Computed values

PBEsol on HSE06 geometries predicts that an interstitial Re atom in c-Si (charge 0, spin 1/2, about D2 symmetry, nucleus: Si with 4 Si at 2.32 to 2.39 Å and 1 Re at 2.45 Å, 2.45 Å from the atom with the most spin, mean of 4 alike) (remark: not a gapped ground state in this method; sensitive to the k-mesh) has a spin-up minus spin-down electron count in the atom's Voronoi cell of 0.065 electrons.